Computed values

When a 2D slab of lutetium oxide bromide (two monolayers in the same orientation, bromine above oxygen) is calculated with mBEEF, the E_vac − E_VBM is 7.80 eV.
We ran DFT (LDA) on a 2D slab of GaInSe2 (remark: doubtful) and found that its E_vac − E_VBM is 6.01 eV.
When a sheet of GaTeSiAs is calculated with r2SCAN+D3(BJ) (remark: doubtful), the E_vac − E_VBM is 5.66 eV.
When a 2D slab of germanium monophosphide (bilayer, 0° twist, P over deeper-lying P) is calculated with HISS, the E_vac − E_VBM is 5.99 eV.
We ran r2SCAN+D3(BJ) on a 2D slab of In2SSe (two monolayers in the same orientation, sulfur above selenium) (remark: doubtful) and found that its E_vac − E_VBM is 6.04 eV.
We ran rVV10 on a 2D slab of PbSeTeZn (180°-twisted bilayer, Se-on-Zn stacking) (remark: doubtful) and found that its E_vac − E_VBM is 5.35 eV.
When a 2D slab of HISeZr (two monolayers in the same orientation, selenium above hydrogen) is calculated with DFT (r2SCAN) (remark: doubtful), the E_vac − E_VBM is 3.03 eV.
We ran rVV10 on a 2D slab of At2Pb and found that its E_vac − E_VBM is 5.99 eV.
We ran DFT (LDA) on a 2D slab of FI2La and found that its E_vac − E_VBM is 6.70 eV.
We ran r2SCAN+D3(BJ) on a 2D slab of CaIMgSb and found that its E_vac − E_VBM is 5.44 eV.